Simulation summary

We ran DFT-LDA on the (110) facet of zinc-blende SiGe (H-passivated thin film, t = 15.9 Å) and found that its E_vac − E_VBM is 4.40 eV.

We ran PBE+D3(BJ) on the (11-20) facet of InAlN2 in #156 (5.0 Å thick film) and found that its E_vac − E_VBM is 5.12 eV.

We ran WC on the (10-10) facet of w-boron nitride (8.8 Å thick film) and found that its E_vac − E_VBM is 6.38 eV.

When the (11-20) surface of MgZnO2 in P3m1 (8.2 Å film) is calculated with GGA-PBE, the E_vac − E_VBM is 5.75 eV.

When the (110) facet of Li3Cl2I in #139 (11.0 Å thick film) is calculated with PBE0@PBE, the E_vac − E_VBM is 7.44 eV.

We ran GGA-PBE on the (11-20) facet of SnGe in #166 (H-passivated thin film, t = 8.8 Å) and found that its E_vac − E_VBM is 4.53 eV.

When the (11-20) facet of Pb2SeTe in #166 (4.4 Å thick film) is calculated with BLYP, the E_vac − E_VBM is 4.56 eV.

When an isolated sheet of niobium oxide diiodide (NbOI2) in #5 (thickness of 3 layers) is calculated with PBE+D3(BJ), the E_vac − E_VBM is 5.20 eV.

When an isolated sheet of Bi3SbS2Te4 in #8 (thickness of 2 layers) is calculated with r2SCAN+D4 (remark: doubtful), the E_vac − E_VBM is 4.99 eV.

When the (11-20) facet of Al3PAs2 in #156 (5.9 Å thick film) is calculated with PBE+D3, the E_vac − E_VBM is 5.41 eV.

When the (11-20) facet of Ga2Al3As5 in #8 (4.0 Å thick film) is calculated with r2SCAN meta-GGA, the E_vac − E_VBM is 5.75 eV.

We ran HSE06@PBE on the (100) facet of SnSiO4 in #113 (8.9 Å thick film) and found that its E_vac − E_VBM is 9.00 eV.

When the (100) surface of Al3PSb2 in Imm2 (6.3 Å film) is calculated with LAK, the E_vac − E_VBM is 5.33 eV.

We ran HSE06@PBE on the (010) facet of GaAlS3 in #9 (6.4 Å thick film) and found that its E_vac − E_VBM is 6.69 eV.

We ran GGA-PBE on the (11-20) facet of Be3CdS2Te2 in #160 (9.8 Å thick film) and found that its E_vac − E_VBM is 5.32 eV.

We ran r2SCAN meta-GGA on an isolated sheet of monoclinic indium monoselenide (number of layers: 1) and found that its E_vac − E_VBM is 5.66 eV.